Calculated properties

We ran DD-RSH-CAM on Br substituting for S (next to 2 Cd and 2 Zn) in Mg2CdZn3S6 (space group Cm) (1 in 12) (remark: doubtful: a hybrid seldom loses a moment, so this one has probably kept a false state from its start) and found that its theoretical largest gap near E_F is 3.054 eV, its theoretical gap between the highest occupied and lowest unoccupied levels is 0.000 eV, its total spin magnetic moment of the cell is 0.000 μ_B and its largest atomic spin magnetic moment is 0.000 μ_B.